[r2SCAN] fluorine incorporated in place of oxygen in an amorphous oxide of In, Ga and Zn in the atomic ratio 3:2:1, at an O site originally bonded to Ga at 1.98 Å, Ga at 2.11 Å, In at 2.12 Å, In at 2.19 Å (remark: a learned potential made the glass; not checked against measurements; one site in one model; in a larger cell the conduction band may take its electrons): transition level (1+/1-) below Ec = -1.07 eV